Calculated properties

formula  case  functional  remark  change in vacuum level on adsorption (after minus before) [eV]
α-cristobalite SiO2(101) slab with single (Q3) silanols at a coverage of 4.9 nm⁻²  intact adsorbed NbF5, surface coverage 0.61 nm⁻²  r2SCAN on r2SCAN+rVV10 geometries  -  0.22
aminated (001) surface of monoclinic HfO2 with 3.8 bridging NH2 and 3.8 bridging OH groups per nm²  adsorbed product of the step N-H* + SiMe3(NMe2) → N-SiMe3* + HNMe2, surface coverage 0.95 nm⁻²  r2SCAN on r2SCAN+rVV10 geometries  the surface is metastable, as it has a lower form; the product may have lower forms  0.14
amorphous Al2O3 bearing 7.2 OH groups per square nanometer  intact adsorbed hexafluoroacetylacetone (enol), surface coverage 0.90 nm⁻²  r2SCAN on r2SCAN+rVV10 geometries  one small patch, and a learned potential made the glass; the surface is metastable, as it has a lower form  0.07
Si(100)-(2×1):F with F–Si–Si–F dimers  reacted AlMe2(OiPr) (turned into C5H13AlFO (with F from the slab, on Si)), surface coverage 0.85 nm⁻²  r2SCAN on r2SCAN+rVV10 geometries  other products may be lower  -0.97